First-principles data

At the r2SCAN level, Y3Ni2Sn7 (Cmmm) shows a volume of 23 Å³ per atom.